crystal, symmetry, case, method, formation energy per atom [eV per atom], expt.
RbMgAs, P63/mmc, -, r²SCAN+rVV10, -0.69, -
ordered Cs0.8Rb0.2Cl, Cmcm, -, GGA-PBE, -1.97, -
TiOsP, P4/nmm, -, r²SCAN+rVV10, -0.71, -
MnFeBO4, Pnma, -, r²SCAN, -2.08, -
KVCl3, Pnma, -, r²SCAN+U, -1.89, "KVCl3 (phase not stated): formation enthalpy -235.1 kcal/mol, or -2.039 eV/atom"
RbMo3S3, P6_3/m, -, GGA-PBE, -0.83, -
half-Heusler MgNiSb, F-43m, -, GGA-PBE, -0.41, -
LaPd3B2, P6/mmm, -, r²SCAN, -0.37, -
layered lithium niobite, -, -, r²SCAN+D4, -2.65, -
Re2RhAl2, I4/mmm, no spin, r²SCAN, -0.64, -
LaBiO3, R3c, -, HSE, -2.29, -
Mn5Ge3N8, P1, -, r²SCAN, -0.38, -